Calculated properties

When Cl-doped amorphous In-Ga-O (one Cl_O, In:Ga = 3:1) (at an O site originally bonded to Ga at 1.97 Å, In at 2.12 Å, In at 2.19 Å, In at 2.32 Å) is calculated with r2SCAN meta-GGA (remark: a learned potential made the glass; not checked against measurements; one site in one model; in a larger cell the conduction band may take its electrons; includes a lasting rearrangement of the glass), the (+1/-1) defect level below the bottom of the conduction band is -0.94 eV.
We ran LC-ωPBE-D3(BJ)/SMD//B3LYP-D4 with no outer waters on the aqueous equilibrium [Fe(H2O)6]³⁺ + C7H3NO4²⁻ ⇌ [Fe(C7H3NO4)(H2O)3]⁺ + 3 H2O (ligand, in any protonation state: dipicolinate) (remark: the same calculation in ωB97M-V/SMD missed its lab check; the method's mean absolute error on like measurements is 8.8 log units) and found that its log₁₀ K_bind (25 °C) is 35.2.
We ran rev-vdW-DF2 on the reaction cyclo[C(CH2CH3)(SiH)CHCHCHCH]* → (EtCp)* + SiH* on Ni/Si-terminated NiSi(010) (axes b < a < c) and found that its TS C···Si distance (bond cleavage) is 2.74 Å, its magnitude of the imaginary frequency at the transition state in the rigid-slab approximation is 161 cm⁻¹, its net adsorbate charge at the transition state from Bader analysis is -1.11 e and its ZPE difference between transition state and initial state is -0.07 eV.
When an O atom (of a hydroxyl; neighbours Ga at 1.87 Å (which has 4 O), In at 2.22 Å (6 O); H at 0.980 Å; 0.98 Å from the defect) at interstitial H (charge +1; as a hydroxyl; nearest metals Ga at 2.4 Å, In at 2.7 Å, Ga at 2.8 Å, Zn at 2.9 Å and Ga at 2.9 Å) in amorphous InGaZnO4 with a low mass density of 5.53 g cm⁻³ (1 eV broadening, energy scale calibrated to ZnO's measured peak) is calculated with r²SCAN with half a core hole (remark: not checked against measurements; a learned potential made the glass), the O K-edge peak absorption cross section (single peak) is 1.65 Mb.
We ran rev-vdW-DF2 on the TiSi(210) surface reaction CH3CH2C* → CH3CHC* + H* (Si-terminated slab, cell edges b < c < a) (remark: not checked against measurements) and found that its reaction energy at infinite separation of the adsorbed species is 0.25 eV.
When an inhibitor layer of methanesulfonic acid (bound by MeSO3H → CH3SO3* + ½ H2) on clean ruthenium (0001) surface (1.57 nm² cell) is calculated with rev-vdW-DF2//r²SCAN+rVV10 (remark: r2SCAN+rVV10 missed its lab check on layers' densities and losses), the maximum coverage before sites run out or added molecules gain over 1.4 eV less than the first is 5.7 molecules per nm².
We ran HSE06 hybrid DFT on a missing zinc atom adjacent to substitutional magnesium on the zinc site in wurtzite ZnO (charge 0, spin 1, about C1 symmetry, nucleus: Zn with 4 O at 1.94 to 2.00 Å, 3.97 Å from the atom with the most spin) and found that its ⁶⁷Zn quadrupolar coupling constant CQ is 16.7 MHz, its electric field gradient asymmetry parameter is 0.33, its net unpaired spin inside the atomic Voronoi polyhedron is 0.006 electrons, its l = 0 projected spin population in the atom's PAW sphere is -0.005 electrons, its p-orbital spin population in the atom's PAW sphere is -0.006 electrons and its d-projected spin magnetization within the atom's PAW sphere is 0.017 electrons.
We ran HSE06 hybrid DFT on substitutional nickel on the gallium site in β-Ga2O3 (charge -1, spin 1, on the Ga site with 6 O at a mean 2.00 Å, about Cs symmetry, nucleus: O with 2 Ga at 1.80 to 1.90 Å and 1 Ni at 2.03 Å, 2.03 Å from the atom with the most spin, mean of 2 alike) and found that its isotropic ¹⁷O hyperfine constant A_iso is -22.9 MHz, its ¹⁷O anisotropic HFCC A_aniso (A∥ = A_iso + 2A_aniso) is -4.53 MHz, its oxygen-17 quadrupole coupling constant (QCC) is 4.64 MHz, its electric field gradient asymmetry parameter is 0.89, its net unpaired spin inside the atomic Voronoi polyhedron is 0.042 electrons and its l = 0 projected spin population in the atom's PAW sphere is 0.005 electrons.
We ran DD-PBE0 on HSE06 geometries on boron in an interstitial position in zinc blende SiGe (an ordered alloy, charge 0, spin 1/2, about Cs symmetry, nucleus: Ge with 1 B at 1.98 Å and 2 Si at 2.32 Å, with the most spin) (remark: this charge is never the stable one) and found that its net unpaired spin inside the atomic Voronoi polyhedron is 0.389 electrons.
We ran HSE06 on r²SCAN geometries on In_Zn at the ISF on the (111) plane in ZnTe (F-43m) (charge +1) (remark: not checked against measurements) and found that its dopant segregation energy at the site closest to the fault plane, taken from the side of the polar fault with the lower dopant energy, negative values meaning segregation is favored is -0.007 eV.
We ran HSE06-D3(BJ)//r²SCAN+rVV10 on the reaction Al* + 3 F* + 3 Zn(C2H5)2(g) → Al vacancy + Al(C2H5)3(g) + 3 ZnF(C2H5)(g) at a top Al atom (originally bonded to 3 F and 3 O) on fluorinated alpha-Al2O3(0001), 10.2 F/nm² (in a rebuilt form of the surface, 1.37 nm² cell) (remark: r2SCAN+rVV10 missed its lab check on which materials etch; the starting site has a lower form; the surface has many rebuilt forms, and lower ones may exist) and found that its ΔE_rxn per atom removed (overall reaction) is 6.76 eV.
When the gas-phase reaction GaCl2(OiPr) → GaCl2 + OiPr is calculated with a collision-limit estimate on PBE0-D3(BJ) (remark: not checked against measurements), the upper-limit estimate of log10(k∞ / s⁻¹) at T = 200 °C is -18.7, the upper-limit estimate of log10(k∞ / s⁻¹) at T = 300 °C is -12.0 and the upper-limit estimate of log10(k∞ / s⁻¹) at T = 400 °C is -7.3.
We ran CCSD(T)//ωB97X-D3(BJ) on the ionizing electron–Rh(CO)(PF3) collision in the gas phase that yields the Rh(PF3) cation, a neutral CO fragment and 2 free electrons (remark: not checked against measurements; a large triples correction) and found that its reaction threshold energy from thermochemistry at 0 K is 9.32 eV.
When the reaction O-H* + O-Hf(NEt2)3* → (O)2Hf(NEt2)2* + HNEt2 (later ligand exchange; following O-H* + Hf(NEt2)4 → O-Hf(NEt2)3* + HNEt2; the grafted Hf is bonded to one O of the surface) on amorphous SiO2 surface with an OH density of 4.1 nm⁻² (1.45 nm² cell) is calculated with r²SCAN+rVV10 (remark: not checked against measurements; one patch of a glass that a learned potential made), the ΔE_rxn (separated products, best site found) is -0.20 eV.
When Ca2MgPt2 (Immm) ((011) top surface, current along [100], single crystal with fully diffuse surfaces) is calculated with r²SCAN + a Boltzmann size-effect model (remark: not checked against measurements; its bulk resistivity comes from a calculation that missed its lab check), the square-wire resistivity at 295 K and 5 nm linewidth is 29.2 μΩ·cm, the square-wire resistivity at 295 K and 10 nm linewidth is 18.6 μΩ·cm and the square-wire resistivity at 295 K and 20 nm linewidth is 13.2 μΩ·cm.
When the aqueous cleavage of the Si-C bond of Si(CH2SiH3)(OH)2-CH2SiH3 (a cluster model of SiC or SiCO) by HF2⁻ (3 further explicit waters, etchant at 1 mol/L, associative path) is calculated with ωB97M-V/C-PCM//B3LYP-D4 (remark: this method missed its lab check; the change with temperature is unreliable), the log10(k_Eyring/s⁻¹) per bond at 80 °C with 1 mol/L etchant is -10.3.
When the conversion of cyclo[CH2CH2CHCHCH] to cyclopentadiene and atomic hydrogen (all species adsorbed) on the nitrogen/titanium-terminated (100) plane of TiN is calculated with RPBE//rev-vdW-DF2, the transition-state energy relative to the adsorbed reactant is 1.01 eV.
When the reaction CpH* → (Cp)* + H* on Si-terminated PtSi(011) (axes b < a < c) is calculated with rev-vdW-DF2 (remark: a much lower path may exist), the TS C···H distance (bond cleavage) is 1.36 Å, the magnitude of the imaginary frequency at the transition state in the rigid-slab approximation is 689 cm⁻¹, the net adsorbate charge at the transition state from Bader analysis is -0.78 e and the ZPE difference between transition state and initial state is -0.17 eV.
We ran r²SCAN+rVV10 on a (111) superlattice of perovskite SrTiO3 and LaScO3 (3 and 1 cation planes in turn, stress-free, space group P1, pseudocubic axes a ≤ b ≤ c) (remark: not checked against measurements; its symmetry isn't settled; omits the quantum motion that keeps real SrTiO3 non-polar) and found that its average Ti polar off-centering along a is 0.041 Å, its mean polar off-centring of titanium along the b axis is 0.038 Å and its mean polar displacement Δ_Ti along c is 0.037 Å.
We ran r2SCAN meta-GGA on P substituting for Al at the NiAl(110)/Si-terminated 3C-SiC(111) coincidence interface (one solute atom per 1.16 nm², matched at 10:14 surface cells, rotated by 10.9°, SiC strained by 1.4% and -0.6%) (remark: not checked against measurements; an idealized interface, with no sites tried inside the SiC) and found that its lowest segregation energy, referenced to a substitutional site in bulk NiAl (negative values favour segregation) is -1.26 eV.
We ran a collision-limit estimate on PBE0-D3(BJ) on the gas-phase reaction MnI2 → MnI + I (remark: not checked against measurements) and found that its upper-limit estimate of log10(k∞ / s⁻¹) at T = 200 °C is -17.8, its upper-limit estimate of log10(k∞ / s⁻¹) at T = 300 °C is -11.8 and its upper-limit estimate of log10(k∞ / s⁻¹) at T = 400 °C is -7.6.
When orthorhombic antipolar Hf0.5Zr0.5O2 (space group No. 61, Pbca) containing calcium on 3.12% of its cation sites and charge-balancing oxygen vacancies on 1.56% of its O sites (clamped to the polar phase's (001) plane at 0% biaxial strain, in its own lowest orientation, one quasi-random Zr16Hf15CaO63 cell) is calculated with DFT-LDA (remark: not checked against measurements), the minimum pseudocubic lattice parameter is 5.001 Å, the second-longest pseudocubic lattice parameter is 5.027 Å and the pseudocubic long-axis length is 5.199 Å.
When W substituting for Ir at the Σ5 (310)[001] symmetric tilt grain boundary in CsCl-type IrAl (most stable site, one solute atom per 0.85 nm²) is calculated with r2SCAN meta-GGA, the minimum W-Al distance from the solute is 2.68 Å, the minimum W-Ir distance from the solute is 2.82 Å, the Bader partial charge of the W impurity atom is -0.55 e, the Hirshfeld magnetic moment of the tungsten solute is 0.00 μB and the Voronoi volume VV of solute W is 16.2 Å3.
When the ionizing collision of an electron with a free CO2 molecule producing CO + O⁺ + 2e is calculated with B2GP-PLYP-D3(BJ)//ωB97X-D3(BJ) (remark: not checked against measurements), the reaction threshold energy from thermochemistry at 0 K is 19.13 eV.
When CH3NC(CH3)(O)NCH3(ads) → CH3NC(CH3)O(ads) + CH3N(ads) on Ir(111) is calculated with harmonic transition-state theory on RPBE//rev-vdW-DF2, the decadic logarithm of the forward rate coefficient in s⁻¹ at 200 °C is 10.5, the decadic logarithm of the forward rate coefficient in s⁻¹ at 300 °C is 11.0, the decadic logarithm of the forward rate coefficient in s⁻¹ at 400 °C is 11.4 and the log10 of the reverse rate constant in s⁻¹ at 300 °C, per site at unit coverages is -6.8.
We ran HSE06 hybrid DFT on a vacancy of O in HfZrO4 (Pc) (on the O site with 2 Hf + 2 Zr neighbours at a mean 2.19 Å, net spin 1 μB at charge +1 and 0 μB at charge 0, in a metastable form at charge +1) and found that its mass-weighted displacement ΔQ between charge states +1 and 0 is 2.80 amu^½ Å and its peak atomic displacement for the +1/0 charge-state pair is 0.11 Å.
We ran r²SCAN+rVV10 on one CH4 molecule in a-SiCN:H (21 at.% H, Si46N32C26H28) (at one cell's lowest site, centred 1.74 Å from the nearest atom of the undisturbed glass, closest contact H to H 2.13 Å, at rest) (remark: the glass is a bond-switching model; bonds of the glass change; for the intact gas, which may also react with the glass; counted from a lower form of the glass) and found that its highest harmonic frequency of the guest (host atoms fixed) is 3130 cm⁻¹, its 2nd highest harmonic eigenfrequency of the guest with the glass immobilised is 3120 cm⁻¹, its 3rd largest harmonic wavenumber of the guest species with the host immobilized is 3080 cm⁻¹, its 4th highest guest harmonic frequency in the frozen-host approximation is 2980 cm⁻¹, its 5th highest guest harmonic frequency in the frozen-host approximation is 1530 cm⁻¹ and its 6th highest guest harmonic frequency in the frozen-host approximation is 1520 cm⁻¹.
We ran ωB97M-V//ωB97X-D3(BJ) on TaHCl → TaH + Cl (gas phase) (remark: not checked against measurements; includes a large, rough spin-orbit shift; a ground state's spin is unsure) and found that its bond dissociation energy D_0 is 4.72 eV.
We ran LAK on r²SCAN geometries on Sb-doped Ge (Fd-3m, 3.12 at.% substitutional Sb, 1.4×10²¹ cm⁻³) (periodic array of neutral dopants, at the undoped r2SCAN lattice, no spin-orbit coupling, conduction band edge taken at L) (remark: not checked against measurements) and found that its impurity scattering potential for electrons (rms matrix element times cell volume) at q = 1.11 Å⁻¹ and 0.03 eV from the conduction band edge is 13 eV Å³.
We ran harmonic transition-state theory on RPBE//rev-vdW-DF2 on the reaction CH2CHCCH2* + O* → CH2CHCCH* + OH* on Rh(211) and found that its log10 of the forward reaction rate per site in s⁻¹ at unit coverages and 200 °C is 2.0, its log10 of the forward reaction rate per site in s⁻¹ at unit coverages and 300 °C is 3.9, its log10 of the forward reaction rate per site in s⁻¹ at unit coverages and 400 °C is 5.2 and its log10 of the reverse rate constant in s⁻¹ at 300 °C, per site at unit coverages is -1.2.
We ran r2SCAN meta-GGA on Si-site Au impurity at the 90-degree Shockley partial dislocation in Si (Fd-3m) (Burgers vector 1/6⟨112⟩, line along ⟨110⟩, glide plane (111), core structure: glide set, with the double-period reconstruction, one defect per 15.4 Å of line) (remark: this method missed its lab check; may be wrong, to judge by measurements) and found that its dislocation binding energy with the Fermi level at the middle of the band gap, positive if attractive, defect charge 0 in the bulk and -1 at the dislocation core is 1.35 eV.
When the reaction Hf(NMe2)4 → C8H23HfN4* + H* (by C-H scission; Hf(NMe2)4 = tetrakis(dimethylamido)hafnium) at a full inhibitor layer of aniline (bound by aniline → C6H6N* + ½ H2; 2.6 per nm²), less one molecule per cell, on clean molybdenum (110) surface (1.54 nm² cell, gas at 10 Pa) is calculated with transition-state theory on rev-vdW-DF2//r²SCAN+rVV10 (remark: not checked against measurements; assumes that the H is carried off; with estimated vibrations), the base-10 logarithm of the per-site net rate in s⁻¹ at 150 °C, assuming no competing reactions is 0.1, the base-10 logarithm of the per-site net rate in s⁻¹ at 250 °C, assuming no competing reactions is -1.1 and the base-10 logarithm of the per-site net rate in s⁻¹ at 350 °C, assuming no competing reactions is -1.9.